First-principles data

GGA-PBE run on RuCo2Ni2 (space group No. 166), Mn(Ni) defect, with 12.5% manganese finished: electronic density of states near the Fermi level (within about 0.4 eV) = 1.297 states/eV per atom, degree of spin polarisation around E_F = -30.60 %, net spin magnetization integrated over the cell = 19.16 μB, largest local spin magnetic moment μ_spin = 2.818 μB